{"formula": "3C-SiC (F-43m) with Ga on 3.7% of the Si sites (1.8×10²¹ cm⁻³)", "case": "periodic array of neutral dopants, at the undoped r2SCAN lattice, no spin-orbit coupling", "xc": "HSE06 on r2SCAN geometries", "remark": "this method missed its lab check", "hole conductivity effective mass [m_0]": 0.733, "unscreened plasma frequency [eV]": 1.84}
{"formula": "Si3Ge (P-4m2) with Al on 4.17% of the Si sites (1.5×10²¹ cm⁻³)", "case": "ordered alloy, periodic array of neutral dopants, site beside 2 Si and 2 Ge, at the undoped r2SCAN lattice, site symmetry mm2, no spin-orbit coupling", "xc": "r2SCAN", "remark": "the same calculation in HSE06 missed its lab check; another form is close in energy, and other methods may prefer it", "hole conductivity effective mass [m_0]": 0.380, "unscreened plasma frequency [eV]": 2.34}
{"formula": "bulk SiGe (F-43m) in which Ga substitutes for 6.25% of the Si (N_Ga = 1.5×10²¹ cm⁻³)", "case": "ordered alloy, periodic array of neutral dopants, at the undoped r2SCAN lattice, no spin-orbit coupling", "xc": "TASK on r2SCAN geometries", "remark": "the same calculation in HSE06 missed its lab check", "hole conductivity effective mass [m_0]": 0.320, "unscreened plasma frequency [eV]": 2.51}
{"formula": "arsenic-doped 2H-MoS2 (P63/mmc) at a doping level of 3.7×10²⁰ atoms/cm³ (1% S-site substitution)", "case": "bulk layered crystal, periodic array of neutral dopants, at the undoped r2SCAN+rVV10 lattice, no spin-orbit coupling", "xc": "TASK on r2SCAN+rVV10 geometries", "remark": "the same calculation in HSE06 missed its lab check", "hole conductivity effective mass [m_0]": 0.772, "unscreened plasma frequency [eV]": 0.812}
{"formula": "Ga-doped SiGe (F-43m, 7.3×10²⁰ cm⁻³, 3.12% of Si sites substituted)", "case": "ordered alloy, periodic array of neutral dopants, at the undoped r2SCAN lattice, no spin-orbit coupling", "xc": "HSE06 on r2SCAN geometries", "remark": "this method missed its lab check", "hole conductivity effective mass [m_0]": 0.320, "unscreened plasma frequency [eV]": 1.78}
{"formula": "heavily Al-doped Si3Ge (P-4m2) with 1.56% substitution on the Ge sublattice (1.9×10²⁰ cm⁻³)", "case": "ordered alloy, periodic array of neutral dopants, at the undoped r2SCAN lattice, no spin-orbit coupling", "xc": "TASK on r2SCAN geometries", "remark": "the same calculation in HSE06 missed its lab check", "hole conductivity effective mass [m_0]": 0.293, "unscreened plasma frequency [eV]": 0.942}
{"formula": "In-doped SiGe (F-43m, 7.3×10²⁰ cm⁻³, 3.12% of Ge sites substituted)", "case": "ordered alloy, periodic array of neutral dopants, at the undoped r2SCAN lattice, no spin-orbit coupling", "xc": "TASK on r2SCAN geometries", "remark": "the same calculation in HSE06 missed its lab check", "hole conductivity effective mass [m_0]": 0.300, "unscreened plasma frequency [eV]": 1.84}
{"formula": "silicon (space group Fd-3m) substitutionally doped with aluminum to 2.3×10²⁰ atoms/cm³ (0.463 atomic percent)", "case": "periodic array of neutral dopants, at the undoped r2SCAN lattice, no spin-orbit coupling", "xc": "r2SCAN", "remark": "the same calculation in HSE06 missed its lab check", "hole conductivity effective mass [m_0]": 0.345, "unscreened plasma frequency [eV]": 0.958}